Calculated properties

ωB97M-V//r2SCAN+rVV10 with a CCSD(T) cluster correction gives the reaction P(SiH3)3(g) + Cl* → P(SiH3)2* + SiH3Cl(g) (exchange with a surface group; the two bonds swap partners) at a surface Ge atom on Ge(001)-(2×1)-Cl surface (periodic surface cell, 2.56 nm²) (remark: not checked against measurements) an activation barrier (from the adsorbed state) of 0.55 eV, a transition-state energy (relative to the separated reactants) of 0.07 eV and a reverse barrier (from the adsorbed products) of 0.88 eV.
HSE06 ΔSCF on r2SCAN geometries gives an O atom (of a hydroxyl; neighbours Ga at 1.86 Å (which has 3 O), Zn at 2.05 Å (4 O); H at 1.005 Å; 1.01 Å from the defect) at an O vacancy holding two H (charge +2; as one H on metal and a hydroxyl; the missing O was bonded to 2 Ga and 2 Zn; nearest metals Ga at 1.7 Å, Ga at 2.3 Å, Zn at 2.4 Å, Zn at 2.5 Å and Ga at 3.5 Å) in amorphous ternary oxide containing gallium and zinc in a mole ratio of 2 to 1 (remark: a learned potential made the glass; without the cell's charged background, about 0.2 eV higher per unit of positive charge) a core-level O 1s binding-energy shift (relative to its element's mean in the defect-free film) of 0.66 eV.
r²SCAN gives a Pd(In) center in zinc blende InP (charge-state-specific ground-state geometry) (remark: the same atoms are lower as another defect; the spin is unsure) a lowest principal value of the elastic dipole (positive if it expands the crystal) (charge +1, Fermi level at the valence band top) of -8.0 eV, a middle principal value of the elastic dipole (positive if it expands the crystal) (charge +1, Fermi level at the valence band top) of -3.9 eV and a highest principal value of the elastic dipole (positive if it expands the crystal) (charge +1, Fermi level at the valence band top) of -3.9 eV.
binary-encounter-Bethe (BEB) theory on G0W0 levels//ωB97X-D3(BJ) predicts that gaseous Zr(NMe2)(OH)3 (name: (dimethylamido)trihydroxozirconium) (remark: not checked against measurements) has a total electron-impact ionization cross section at 10 eV of 0.304 Å², a total electron-impact ionization cross section at 12 eV of 0.894 Å², a total electron-impact ionization cross section at 15 eV of 2.99 Å², a total electron-impact ionization cross section at 20 eV of 7.20 Å², a total electron-impact ionization cross section at 30 eV of 13.1 Å² and a total electron-impact ionization cross section at 50 eV of 18.4 Å².
PBEsol on HSE06 geometries predicts that Cl on O's site next to Nb on Zr's site in monoclinic ZrO2 (space group P21/c) (charge -1, spin 1/2, on the O site with 3 Zr at a mean 2.09 Å, about C1 symmetry, nucleus: Zr with 7 O at 2.06 to 2.30 Å, 3.4 Å from the atom with the most spin) (remark: hardly checked against measurements for such a metal; the isotropic part is numerically unsure by about 3 MHz; the isotropic part lacks core polarization) has an isotropic ⁹¹Zr hyperfine coupling a of -5.91 MHz.
rev-vdW-DF2 predicts that a 3-atom Mg cluster on monolayer 1T-PtSe2 (unreacted with the surface) (remark: the same calculation in r2SCAN+rVV10 missed its lab check; rests on an intact structure that is metastable against reacting with the surface) has an energy of the heaped or upright form less the flat-lying form of 0.19 eV.
r2SCAN+rVV10 gives monolayer PtS2 on a polar monolayer of α-In2Se3-type Al2Te3 (2×2 on √3×√3 cells, rotated by 30°, the polar layer strained to fit) (remark: not checked against measurements) a biaxial strain of the α-In2Se3-type Al2Te3 layer of -0.29 %, a magnitude of the electrostatic potential step across a lone α-In2Se3-type Al2Te3 layer on this lattice of 1.438 V and a biaxial strain of the PtS2 layer of 0.00 %.
r²SCAN gives an isolated 0.75 nm thick (101) slab of CuAl2 intermetallic (space group I4/mcm, #140) (12-atomic-layer slab, both surfaces Al-terminated, unrelaxed spacing of 0.34 Å to the subsurface Cu layer, ordered O adlayer (4.3 atoms/nm²) on the top surface, T = 300 K, transport along [1-1-1]) (remark: not checked against measurements) a ballistic conductance per width of 4.52 G₀/nm, a ballistic conductance per cross-sectional area of 0.468 ×10¹⁵ S/m², a ratio to the bulk's ballistic conductance per area of 0.489, a ratio to the bulk's conductivity (at the same constant relaxation time) of 0.325 and a ratio to the clean film's ballistic conductance (along the same crystal direction) of 0.725.
rev-vdW-DF2//r2SCAN+rVV10 gives the reaction HCl(g) → Cl(surface) + 1/2 H2(g) on initially bare 4H-SiC(11-20) slab + 1.9 Cl nm⁻² (1.07 nm^2 surface supercell) (remark: r2SCAN+rVV10 missed its lab check on metals) a mean reaction energy (from zero up to this coverage) of -1.31 eV.
HSE06+D3(BJ) predicts that an O vacancy near the interface between amorphous HfO2 and monolayer MoS2, HfO2 on top (interface 2, depth 3.0 Å into a-HfO2, 4 hafnium neighbors) (remark: one site in one model) has a net spin moment (charge state 0) of 0.00 μB and a shortest distance across the vacancy, Hf-Hf (charge state 0) of 3.22 Å.
r2SCAN+rVV10//rev-vdW-DF2 gives the reaction CH3OH* → CH3O* + H* on Ru(0001) precovered with 1.9 (Cp) per nm² (1.59 nm² cell) (remark: not checked against measurements) a reaction energy (each species adsorbed separately) of -0.77 eV.
r2SCAN+rVV10 predicts that wurtzite AlN with 25% Sr and 25% Ge on the cation sublattice (unstressed, disorder represented by a single Al24Sr12Ge12N48 quasirandom cell) has an effective coordination number of N of 3.0 and a mean bond length of N of 1.905 Å.
r2SCAN+rVV10 gives the band of the Hf-N stretch of N bonded to two C and Hf (3 modes per cell) at the reacting site after the step O-H* + Hf(NEtMe)4 → O-Hf(NEtMe)3* + HNEtMe on Si(100)-(2×1), with one OH and one H on each dimer, and every OH on the same side of the row (1.2 nm² cell) (remark: the product may have lower forms) a harmonic wavenumber of the band's lowest mode of 519 cm-1 and a harmonic wavenumber of the band's highest mode of 579 cm-1.
r2SCAN-D4//ωB97X-D3(BJ) predicts that the gas-phase ion-pair formation e⁻ + Ir(NMe2)3 → Ir(NMe2)2⁻ + NMe2⁺ (rearranged) + e⁻ (remark: not checked against measurements) has a thermochemical threshold energy at 0 K of 7.94 eV.
r2SCAN+rVV10 predicts that (Zn, W) co-doped monoclinic Hf0.5Zr0.5O2 (P21/c) with 3.12% Zn and 3.12% W on the cation sites (unstressed, disorder represented by a single Hf15Zr15ZnWO64 quasirandom cell) has a mean static permittivity (at fixed strain) of 19.3, a lowest principal static permittivity (at fixed strain) of 15.9, a middle principal static permittivity (at fixed strain) of 20.3 and a highest principal static permittivity (at fixed strain) of 21.8.
HSE06 ΔSCF on r2SCAN geometries predicts that an O atom (neighbours Ga at 1.78 Å (which has 4 O), Ga at 1.82 Å (4 O); 2.41 Å from the defect) at interstitial H (charge -1; as H on metal; nearest metals Ga at 1.6 Å, Ga at 1.8 Å, Ga at 2.8 Å, Ga at 2.9 Å and Ga at 3.0 Å) in Ga2O3 in the amorphous state (remark: not checked against measurements; a learned potential made the glass; usually not the lowest form at this charge; without the cell's charged background, about 0.2 eV higher per unit of positive charge) has a core-level O 1s binding-energy shift (relative to its element's mean in the defect-free film) of -1.11 eV.